Simulation summary

Mg2PdCd2 (space group I4/mmm) | r²SCAN | K0: 65 GPa